DFT results

Compound  Symmetry  Method  Remark  Energy of mixing from Rb2HfCl6 and Rb2HfI6 in the Fm-3m structure [meV/atom]
Rb2HfI3Cl3  Fmm2, No. 42  SevenNet-0 (machine-learned potential)  doubtful: the cell and its end members may not have kept one structure  -1.969